Computed values

compound, symmetry, system, theory, remark, result
trigonal LaSc₂NO₂(112̄0) slab, P3̄m1, 9.7 Å film, DFT-HSE06, doubtful: it includes the strain energy of another functional's geometry, γ_surf 1.86 J/m^2
Nb8RuAl3C4, Imm2, -, PET-OMat-S (machine-learned potential), -, compression modulus 177 GPa
Gd2AgZn, P4/mmm, "(110) surface, 7.6 Å film", DFT-r2SCAN, -, γ_surf 1.05 J/m^2
MgIn2, Cm, -, DFT-r2SCAN, -, "a-axis length 11.62 Å; b-axis length 3.417 Å; c-axis length 7.631 Å; ρ 5.774 g cm⁻³; average nearest-neighbor distance ⟨d_NN⟩ 3.119 Å; ∠(a, c) of the conventional cell 105.4 °"
hexagonal CaAg₆Ga₄, P6̄m2, "Zn at the Ga position (Zn_{Ga}) (10-fold site), 25% Zn", TPSS, -, "near-Fermi-level density of states (DOS, window half-width ≈ 0.4 eV) 0.354 states/eV per atom"
orthorhombic Ca₃SiO, Imma, "Cr at the Ca position (Cr_{Ca}) (11-fold site), 1 in 18", DFT-r2SCAN, -, a-axis length 6.623 Å; b-axis length 9.221 Å; c-axis length 6.660 Å; mean dopant-site bond length (CN = 2) 2.140 Å; lattice volume change on a per-atom basis -1.935 %
monoclinic CdHg₂Zn₂Te₅, C2, -, PET-OMAD-S (machine-learned potential), -, atomic volume 31.7 Å³ per atom
trigonal Sc₂ZrN₃(101̄0) slab, P3̄m1, 8.3 Å film, DFT-HSE06, -, "near-Fermi-level density of states (DOS, window half-width ≈ 0.2 eV) 0.326 states/eV per atom"
α-cadmium diphosphide, -, "Mg at the Cd position (Mg_{Cd}), 1 in 8", MACE-MPA-0 (machine-learned potential), -, substitutional energy -0.65 eV
tetragonal cobalt distannide, I4/mcm, "Ta at the Sn position (Ta_{Sn}), 1 in 16", DFT-r2SCAN, -, "near-Fermi-level density of states (DOS, window half-width ≈ 0.4 eV) 0.504 states/eV per atom"
VMnIr2, P4/mmm, "Ni substituting for Ir, 1 in 16", DFT-r2SCAN, doubtful, a-axis length 3.855 Å; c-axis length 3.632 Å; mean dopant-site bond length (CN = 12) 2.651 Å; lattice volume change on a per-atom basis -0.661 %
tetragonal NaHgPS₄(100) slab, I4̄, 9.5 Å film, DFT (LDA), "doubtful: the cells may differ in a second way, such as a distortion that only some of them made, so their differences needn't come from the stated change", EA 3.31 eV